Pd3AuBi2Sb6 (space group R-3, No. 148), neutral Bi vacancy, 48-atom supercell, referenced to the pure elements / GGA-PBEsol / energy of formation 1.35 eV
ZnC (space group P-3m1, No. 164), neutral Zn vacancy, 36-atom simulation cell, C-rich chemical potentials / DFT-LDA (remark: doubtful: it includes the strain energy of another functional's geometry) / energy of formation 1.12 eV
WVS2Se2 (space group P1, No. 1), neutral vanadium vacancy (next to 1 S and 5 Se), 24-atom supercell, referenced to the pure elements / r2SCAN+SOC (remark: doubtful: it includes the strain energy of another functional's geometry) / energy of formation 4.38 eV
TaPt12Al3 (space group P4/mmm, No. 123), neutral Ta antisite on the Al site (site 1 of 2), 32-atom supercell, referenced to the pure elements / r2SCAN+SOC (remark: doubtful: it includes the strain energy of another functional's geometry) / energy of formation -0.35 eV
YCu3P2 (space group P-1, No. 2), neutral Cu self-interstitial, 24-atom supercell, referenced to the pure elements / WC (remark: doubtful: it includes the strain energy of another functional's geometry) / energy of formation 2.41 eV
Nb2W2STe7 (space group P3m1, No. 156), neutral Nb antisite on the W site (next to 3 S and 3 Te), 36-atom supercell, referenced to the pure elements / r2SCAN+rVV10 / energy of formation -1.84 eV
Co3Pt13 (space group Amm2, No. 38), neutral Pt vacancy (site 2 of 7), 32-atom simulation cell, Co-rich chemical potentials / TM (remark: doubtful: it includes the strain energy of another functional's geometry) / energy of formation 1.49 eV
Heusler GdAu2In, neutral Gd antisite on the In site, 32-atom supercell, referenced to the pure elements / GGA-PBEsol / energy of formation -0.27 eV
SrYBS4 (space group P21/m, No. 11), neutral B vacancy, 28-atom supercell, referenced to the pure elements / r2SCAN meta-GGA / energy of formation 3.74 eV
La2PtGa (space group P21/m, No. 11), neutral Ga vacancy, 32-atom supercell, referenced to the pure elements / HSE06 hybrid DFT (remark: doubtful: it includes the strain energy of another functional's geometry) / energy of formation 1.21 eV
Y4SiSeS2 (space group P2/m, No. 10), neutral Se vacancy, 32-atom supercell, referenced to the pure elements / r2SCAN-L (remark: doubtful: it includes the strain energy of another functional's geometry) / energy of formation 4.37 eV
HfZrCGe (space group P-6m2, No. 187), neutral Hf vacancy, 32-atom supercell, referenced to the pure elements / r2SCAN+SOC (remark: doubtful: it includes the strain energy of another functional's geometry) / energy of formation 4.63 eV
In4Al3Sb7 (space group Cm, No. 8), neutral In vacancy (site 1 of 4), 42-atom supercell, referenced to the pure elements / SevenNet-0+D3(BJ) (machine-learned potential) / energy of formation 0.96 eV
In2Ga2PAs3 (space group Pm), neutral F interstitial, 32-atom cell, from the pure elements / GGA-PBEsol / energy of formation -2.05 eV
La2Rh4AuAs3 (space group P-4m2, No. 115), neutral Rh self-interstitial, 30-atom supercell, referenced to the pure elements / HSE06 hybrid DFT (remark: doubtful: it includes the strain energy of another functional's geometry) / energy of formation 1.08 eV
PtAl4Si (space group R-3m, No. 166), neutral Al antisite on the Si site, 24-atom supercell, referenced to the pure elements / r2SCAN+SOC / energy of formation 0.34 eV
CsHF (space group C2/m, No. 12), neutral F vacancy, 24-atom supercell, referenced to the pure elements / HSE06 hybrid DFT (remark: doubtful: it includes the strain energy of another functional's geometry) / energy of formation 6.11 eV
Ga3Al3P4As2 (space group P3m1, No. 156), neutral Al vacancy (site 3 of 3), 48-atom supercell, referenced to the pure elements / DFT-LDA (remark: doubtful: it includes the strain energy of another functional's geometry) / energy of formation 4.02 eV
Mn2Ga2S5 (space group P-3m1), neutral H interstitial, 36-atom cell, from the pure elements / r2SCAN+rVV10 (remark: not the ground state) / energy of formation 1.14 eV
Cd2Hg2STe3 (space group P3m1, No. 156), neutral Cd vacancy (next to 4 Te), 32-atom supercell, referenced to the pure elements / MACE-MPA-0 (machine-learned potential) / energy of formation 1.72 eV
W2TiMoTe8 (space group P-6m2, No. 187), neutral Te self-interstitial, 36-atom supercell, referenced to the pure elements / r2SCAN+rVV10 (remark: doubtful: the cells may differ in a second way, such as a distortion that only some of them made, so their differences needn't come from the stated change) / energy of formation 1.76 eV
Y2Ni4Ga3Si (space group P-4m2, No. 115), neutral Ga vacancy (5-fold site), 30-atom supercell, referenced to the pure elements / GGA-PBEsol / energy of formation 2.39 eV
AuCu4 (space group C2/m), neutral Au vacancy, 30-atom cell, Au-rich / vdW-DF-cx (remark: doubtful: it includes the strain energy of another functional's geometry) / energy of formation 1.87 eV
VTaCSi (space group P-3m1), neutral Ta vacancy, 32-atom cell, from the pure elements / r2SCAN meta-GGA / energy of formation 2.78 eV
Zn6S4SeTe (space group Cm, No. 8), neutral Te antisite on the Zn site (site 4 of 6), 36-atom supercell, referenced to the pure elements / DFT-LDA (remark: doubtful: it includes the strain energy of another functional's geometry) / energy of formation 3.55 eV
LaGaSe2 (space group C2, No. 5), neutral Ga vacancy, 32-atom supercell, referenced to the pure elements / HSE06 hybrid DFT (remark: doubtful: it includes the strain energy of another functional's geometry) / energy of formation 0.70 eV
TaIr3Al2 (space group P4/mmm, No. 123), neutral Ta vacancy, 24-atom supercell, referenced to the pure elements / MS-B86bl (remark: doubtful: it includes the strain energy of another functional's geometry) / energy of formation 3.96 eV
ordered Mg0.625Zn0.375O (space group P2/m, No. 10), neutral O vacancy (site 2 of 4), 32-atom supercell, referenced to the pure elements / vdW-DF2 (remark: doubtful: it includes the strain energy of another functional's geometry) / energy of formation 5.74 eV
Ti4V2C3N3 (space group P4mm, No. 99), neutral Ti vacancy (site 2 of 4), 48-atom supercell, referenced to the pure elements / MACE-MPA-0 (machine-learned potential) / energy of formation 6.62 eV
HfVBr6 (space group P-31m, No. 162), neutral Hf self-interstitial, 24-atom supercell, referenced to the pure elements / MS0 (remark: doubtful: it includes the strain energy of another functional's geometry) / energy of formation 2.61 eV
ordered Ta0.25Nb0.75N (space group Amm2, No. 38), neutral Ta antisite on the Nb site (site 2 of 3), 24-atom supercell, referenced to the pure elements / HSE06 hybrid DFT (remark: doubtful: it includes the strain energy of another functional's geometry) / energy of formation 0.02 eV
CoPtNi2Al4 (space group I4/mmm), neutral Pt-on-Ni antisite, 32-atom cell, from the pure elements / HSE06 hybrid DFT (remark: doubtful: it includes the strain energy of another functional's geometry) / energy of formation -0.85 eV